- CoFeMo₄B₄ in P4/m, No. 83, under biaxial strain of -1% in the (110) plane: PW91 net moment 0.2 μB/atom
- Ni₃Co₄Mn in P4̄m2, No. 115: WC net moment 1.4 μB/atom
- Na3V2NiO6 in P-1: PBE+U net moment 0.0 μB/atom
- FeLa₂CaO₆ in R3̄, No. 148: PBE+U net moment 0.4 μB/atom
- MnNa₂C₂O₆ in P2₁/c, No. 14: r2SCAN net moment 0.0 μB/atom
- Cs2CuF6 in Fm-3m: PBEsol net moment 0.1 μB/atom
- L12 Ni₃Fe in Pm3̄m, No. 221, uniaxial strain ε = +0.5% along [001]: r2SCAN net moment 1.3 μB/atom; vs expt.: unstrained Ni3Fe (Cu3Au type, Pm-3m): saturation moment per atom = 1.2 μB (0 K, ordered state)
- TaCrN₂ in R3̄m, No. 166: revPBE net moment 0.5 μB/atom
- Mn₅Sb₃O₁₄ in P31m, No. 157: PBE+U net moment 0.7 μB/atom
- VSnSe4 in P3m1, on the lattice of VSnS4: PBE+D3(BJ) net moment 0.2 μB/atom
- Bi₄Mn₂AlCa in Pmm2, No. 25, with the lattice vectors of CaMgMn₂Bi₄: PBEsol net moment 0.0 μB/atom
- CoMoRuAu in F-43m, at 2 GPa: PBE net moment 0.5 μB/atom
- CoFe₅Li₆O₁₂ in C2/m, No. 12: r2SCAN net moment 0.2 μB/atom
- CoZnCrO4 in Imma: r2SCAN net moment 0.0 μB/atom
- VHfO₄ in I4̄m2, No. 119, FM ordering: PBEsol net moment 0.2 μB/atom
- CaCoSn2O6 in C2/c: r2SCAN net moment 0.3 μB/atom